{"formula": "Co2Al5", "sg": "P63/mmc, No. 194", "xc": "RPBE//rev-vdW-DF2", "E_f [eV per atom]": -0.43, "measured": "formation enthalpy -70 kcal/mol (298 K)"}
{"formula": "B1 HfC", "xc": "optB88-vdW//rev-vdW-DF2", "remark": "not checked against measurements", "E_f [eV per atom]": -1.02, "measured": "formation enthalpy -208 kJ/mol, or -1.08 eV/atom (fcc metal sublattice, 298 K)"}